Simulation summary

HSE06 predicts that the neutral Al vacancy (V_Al) in AlCaCuZn [No. 160] (32-atom simulation cell, with respect to the elemental phases) (remark: doubtful: it includes the strain energy of another functional's geometry) has a formation energy E_f of 1.64 eV. r2SCAN gives Ca substituting for Sr (Ca_Sr) in NNi2Si2Sr [No. 139] (1-in-5 replacement) a substitution energy E_sub of -0.07 eV. optB86b-vdW gives Ni substituting for Co (Ni_Co) in Al4CoRu3 [No. 123] (1-in-4 replacement) (remark: doubtful: it includes the strain energy of another functional's geometry) a substitution energy E_sub of -0.24 eV. PBEsol gives the (10-11) surface of Nb2V3Mo2 [R-3m] (7.5 Å film) a N(E) within ~0.2 eV of EF of 1.096 states/eV per atom. r2SCAN predicts that Mo3N4Ta4W [No. 107] has a cell volume per atom of 12.4 A^3/atom. PBEsol predicts that BrCsIRb [No. 123] has a compression modulus of 11 GPa. MACE-MPA-0 (machine-learned potential) predicts that the neutral Ti vacancy (V_Ti) (next to 4 Cu, 4 Ti and 4 Zn) in CuTi3Zn2 [No. 123] (24-atom simulation cell, with respect to the elemental phases) has a formation energy E_f of 1.95 eV. r2SCAN gives RuZr4 [No. 87] a heat of formation of -0.28 eV per atom. r2SCAN+SOC gives the neutral Sn vacancy (V_Sn) in Hf3N2Sn [No. 194] (36-atom simulation cell, with respect to the elemental phases) (remark: doubtful: it includes the strain energy of another functional's geometry) a formation energy E_f of 1.90 eV. HSE06 predicts that a (110)-oriented surface of Br6CrCs2K [No. 225] (film 7.9 angstroms in thickness) has a mean nearest-neighbour distance of 2.809 Å, a slab thickness between the outermost nuclei of 6.976 Å and a closest atom–atom distance of 2.465 Å. PBEsol predicts that a (010)-oriented surface of Cd4HgTe5 [No. 8] (film 6.9 angstroms in thickness) has an EA of 3.84 eV. PBEsol predicts that AsClCu2 [No. 156] has a N(E) within ~0.2 eV of EF of 0.386 states/eV per atom and a ⟨vF⟩ of 4.838 10⁵ m/s. HISS gives a (001)-oriented surface of MgS2Zn [No. 62] (film 13.7 angstroms in thickness) a computed E_gap of 3.83 eV. rVV10 predicts that Bi3Se4 [No. 166] has a N(E) within ~0.4 eV of EF of 0.420 states/eV per atom. HSE06 gives Bi substituting for Po in FrLiZnPo2 [I-4m2] (1 in 10) a computed largest gap near EF of 0.774 eV, a computed HOMO-LUMO energy gap ΔEHL of 0.774 eV, a total spin magnetic moment of the cell of 1 Bohr magnetons and a largest local spin magnetic moment μ_spin of 0.323 Bohr magnetons. r2SCAN predicts that the neutral Ga vacancy (V_Ga) (next to 1 As and 3 Sb) in AlAs2Ga4Sb3 [No. 8] (30-atom simulation cell, with respect to the elemental phases) has a formation energy E_f of 2.70 eV. MS1 gives a (10-11)-oriented surface of O3PtSr [No. 148] (film 9.2 angstroms in thickness) an E_vac − E_VBM of 4.93 eV. rigid-ion Morse (force field) gives a (10-10)-oriented surface of BaCoO2 [No. 152] (film 11.5 angstroms in thickness) a γ_surf of 1.08 J m-2. HSE06 predicts that a neutral Ar interstitial in Cs2SrCdAs2 [P-4m2] (48-atom cell) has a computed largest gap near EF of 1.286 eV and a computed HOMO-LUMO energy gap ΔEHL of 1.286 eV. PBEsol gives a (110)-oriented surface of Au2BaCa [No. 123] (film 8.0 angstroms in thickness) a γ_surf of 0.59 J m-2. r2SCAN+rVV10 predicts that the (11-20) surface of In3AlO6 [P-6m2] (3.4 Å film) has an E_vac − E_VBM of 6.82 eV. mBEEF gives Ge substituting for Ga (Ge_Ga) in chalcopyrite CuGaS2 (1-in-8 replacement) (remark: doubtful) a total spin magnetic moment of the cell of 0.110 Bohr magnetons and a largest local spin magnetic moment μ_spin of 0.019 Bohr magnetons. LDA predicts that the (001) surface of ZnSb2 [P43212] (10.5 Å film) has a computed E_gap of 0.78 eV. r2SCAN predicts that C4CaY [No. 129] has a cell volume per atom of 14.7 A^3/atom. r2SCAN predicts that BaSrCu6O8 [Immm] has a heat of formation of -1.32 eV per atom. MACE-MPA-0 (machine-learned potential) predicts that AlCu3Ti [No. 160] (remark: doubtful: the cell and its end members may not have kept one structure) has an E_mix (ref. TiCu4 and TiAl4, both I4/m) of -28.37 meV atom⁻¹. PBEsol gives B4P2AsSb [R3m] (remark: doubtful: the gap is so narrow that the bands may be inverted) an electron effective mass m* of 0.32 m_0. BLYP predicts that a (110)-oriented surface of Au2CuSc3 [No. 123] (film 7.0 angstroms in thickness) has a computed E_gap of 0.00 eV. PBEsol gives Sc substituting for Hf (Sc_Hf) in C3HfTi5 [No. 12] (1-in-4 replacement) a substitution energy E_sub of 0.49 eV. TM gives CsI4 [No. 14] a computed minimum direct band gap of 1.917 eV. r2SCAN+rVV10 gives Zn substituting for Fe in HfCrFeAl [F-43m] (1 in 8) (remark: doubtful: the moment doesn't fit the electron count, so bands are partly filled on this k-mesh) a total spin magnetic moment of the cell of 25.34 Bohr magnetons and a largest local spin magnetic moment μ_spin of 3.369 Bohr magnetons. r2SCAN predicts that the neutral Sr vacancy (V_Sr) in Ga2PdSrZn [No. 119] (periodic cell with 25 atoms) has a N(E) within ~0.4 eV of EF of 0.424 states/eV per atom.